Calculated properties

At the HSE06 hybrid DFT level, Pt_i in zinc-blende indium monoantimonide (space group F-43m) (remark: this charge state isn't settled) shows a closest platinum–antimony distance, charge state +1 of 2.71 Å.
At the r2SCAN meta-GGA level, an additional silver atom in the amorphous La2O3 matrix (total charge +1, sample mean over the set of cells) (remark: a learned potential made the glass) shows a Bader net charge q_B of Ag at the top of the migration barrier of 0.47 e, a net spin moment at the migration saddle point of 0.0 μ_B and a nearest-neighbor distance of Ag at the transition state of migration of 2.17 Å.
According to HSE06 hybrid DFT, Cl on O's site next to Ta on Zr's site in monoclinic ZrO2 (space group P21/c) (charge 0, spin 1, on the O site with 3 Zr at a mean 2.09 Å, about C1 symmetry, nucleus: Ta with 6 O at 2.10 to 2.22 Å and 1 Cl at 2.36 Å, part of the defect and with the most spin) (remark: transition-metal guests' couplings missed their lab check; the orbital term is left out, and may be large; the isotropic part lacks core polarization; in a test radical the isotropic part was over 25% off the all-electron value) has an anisotropic hf constant b(¹⁸¹Ta) (defined by A∥ = a + 2b) of 19.4 MHz.
At the binary-encounter-Bethe (BEB) theory on Hartree-Fock orbitals with an ωB97M-V threshold level, gaseous Sb(NH2)3 (name: triamidoantimony) (remark: this method missed its lab check) shows a maximum of the total ionization cross section σ_ion(E) for electron collisions of 11.9 Å².
At the HISS level, a Si vacancy with N in place of C beside it near the interface of SiO2 on the polar faces of 4H-SiC (3.2 Å from the SiO2/4H-SiC(0001) Si-face interface (interface 1), on the 4H-SiC side) (remark: one site in one model; a broken-symmetry spin state; the same calculation in HSE06 missed its lab check) shows an E_t − E_v (0/-1), 4H-SiC of 1.83 eV.
At the r2SCAN meta-GGA level, an O atom (bonded to 3 In and 1 Zn; 3.15 Å from the defect) at an O vacancy holding two H (charge 0; as two H on metals; the missing O was bonded to 3 In; nearest metals In at 2.0 Å, In at 2.3 Å, In at 2.5 Å, Zn at 2.9 Å and In at 3.4 Å) in amorphous In-Zn mixed oxide with a molar In-to-Zn ratio of 5:1 (remark: such values missed their lab check; a learned potential made the glass; the sign means little, as η is near 1) shows an oxygen-17 quadrupolar coupling C_Q of -2.95 MHz and a quadrupolar asymmetry of 0.91.
According to r2SCAN on HSE06 geometries, an O_N-Hf_Si pair in beta-trisilicon tetranitride (space group P63/m) (charge 0, spin 1/2, on the N site with 3 Si at a mean 1.73 Å, about Cs symmetry, nucleus: N with 3 Si at 1.73 to 1.75 Å, 3.21 Å from the atom with the most spin) (remark: this charge is never the stable one; in a test radical the isotropic part was over 25% off the all-electron value) has a ¹⁴N isotropic hyperfine coupling constant of 23.1 MHz and a dipolar hyperfine coupling T of ¹⁴N (A∥ = A_iso + 2T) of 1.34 MHz.
At the r2SCAN+rVV10 level, the reaction PHC(CH3)3* → PC(CH3)3* + H* (decomposition of an adsorbed fragment; the group's H moves to a surface Ge atom that is three or more bonds from its site, and its P atom bonds to a surface Ge atom that is two bonds from its site) at the two atoms of one dimer (Ge-PHC(CH3)3 and Ge-H) on clean Ge(001)-(2×1) apart from the reaction site (2.56 nm² supercell) shows a ΔZPE‡ of -0.10 eV and a ZPE(final state) − ZPE(initial state) of -0.03 eV.
According to collision-limit rate theory on CCSD(T)//ωB97X-D3(BJ), the gas-phase ligand exchange TiH2Cl2 + BH3 → TiH3Cl + BH2Cl (remark: not checked against measurements; no saddle was found, and the real rate may be far lower; the pair may be trapped as a complex) has an upper limit to log₁₀ k at 100 °C (high-pressure limit, k in cm³ molecule⁻¹ s⁻¹) of -25.4, an upper limit to log₁₀ k at 200 °C (high-pressure limit, k in cm³ molecule⁻¹ s⁻¹) of -21.9, an upper limit to log₁₀ k at 300 °C (high-pressure limit, k in cm³ molecule⁻¹ s⁻¹) of -19.6 and an upper limit to log₁₀ k at 400 °C (high-pressure limit, k in cm³ molecule⁻¹ s⁻¹) of -17.9.
According to r2SCAN-D4 on a saddle from the learned potential OrbMol-v2, the gas-phase reaction Ti(N(CH3)2)4 + cyclo[NHSiH2NHSiH2] → Ti(NHSiH2NHSiH2N(CH3)2)(N(CH3)2)3 (second reactant: a molecular model of a silazane ring of two Si; surface modeled: silicon nitride) (remark: not checked against measurements; DFT didn't confirm this saddle; a structure keeps a stray imaginary mode) has an electronic energy of the singlet transition state relative to the separated reactants of -23.6 kJ mol⁻¹.
At the HSE06-D3(BJ)//r2SCAN+rVV10 level, the etch step *Ga + *NH2 + HF(g) + H2O(g) → *Ga-F + H2O(g) + NH3(g) (HF turning NH2 into NH3, with H2O as the proton's relay) on slab of GaN(0001) passivated with NH2 on ¾ of its uppermost Ga atoms and NH3 on the remaining ¼ (1.05 nm² supercell) (remark: not checked against measurements; the polar slab has an unscreened field) shows an E_a from an intermediate of 1.46 eV, a transition-state energy relative to the separated reactants of 0.16 eV and an E_a,rev (from an intermediate) of 0.77 eV.
At the HSE06 on r2SCAN geometries level, a Ga atom (bonded to 4 O; 3.60 Å from the defect) at an O vacancy with one H 2.1 Å away (charge -1; as H on metal; the missing O was bonded to 3 Ga; the metals nearest to the vacant site are Ga at 1.7 Å, In at 1.7 Å, Ga at 2.7 Å, Ga at 3.3 Å and Ga at 3.4 Å) in amorphous In-Ga mixed oxide with a molar In-to-Ga ratio of 1:1 (remark: such values missed their lab check; a learned potential made the glass; metals trap two of the electrons, and in HSE06 such forms are almost never as stable as charge +1; includes a lasting rearrangement of the glass) shows a ⁷¹Ga quadrupolar coupling constant C_Q of 14.7 MHz.
At the HSE06 hybrid DFT level, Si on Al's site next to Si on Al's site in θ-Al2O3 (space group C2/m) (charge +1, spin 1/2, on the Al site with 4 O at a mean 1.77 Å and the Al site with 4 O at a mean 1.77 Å, about Cs symmetry, nucleus: O with 1 Si at 1.67 Å and 2 Al at 1.92 Å, 1.67 Å from the atom with the most spin, mean of 2 alike) (remark: this charge is never the stable one; the sign means little, as η is near 1) shows a nuclear quadrupole coupling constant of ¹⁷O of -3.91 MHz and a η_EFG of 0.99.
According to optB86b-vdW on r2SCAN geometries, Sc on Al's site in Ru2Al3 (space group I4/mmm) (the lowest of the inequivalent sites) (remark: not checked against measurements) has a solution energy of Sc relative to bulk Sc and bulk Al of -0.07 eV.
According to r2SCAN meta-GGA, an O atom (bonded to 3 Ga; to 2 Ga and 1 Zn without the defect; 3.74 Å from the defect) at an O vacancy (charge +2; the missing O was bonded to 2 Ga and 1 Zn; nearest metals Ga at 2.3 Å, Ga at 2.5 Å, Ga at 2.6 Å, Zn at 3.1 Å and Ga at 3.4 Å) in amorphous Ga-Zn oxide (Ga:Zn = 2:1) (remark: such values missed their lab check; a learned potential made the glass) has an oxygen-17 quadrupolar coupling C_Q of -4.90 MHz and a quadrupolar asymmetry of 0.62.
At the r2SCAN+rVV10//rev-vdW-DF2 level, the reaction HfCp(NH)* → Hf(NH)* + (Cp)* on Hf/N-terminated HfN(100) (remark: this method puts whole depositions too far uphill) shows a Δ_rE for separately adsorbed species of 1.10 eV.